Calculated properties

1. Ga3 In1 Se4 (P3m1): r2SCAN+rVV10 net magnetic moment μ 0.00 μ_B/atom
2. In1 La3 O6 (R-3): r²SCAN net magnetic moment μ 0.00 μ_B/atom